DFT results

Compound, Symmetry, System, Theory, Remark, ΔE relative to the C2 ordered structure (67% unlike pairs) [meV/atom]
RbLiH2Br2Cl2, No. 5, "44% unlike-species pairs, C2 ordering", r2SCAN, -, 4.712
Mg2SiGeP2As2, No. 1, "58% unlike-species pairs, P1 ordering", MS1, doubtful: it includes the strain energy of another functional's geometry, -0.704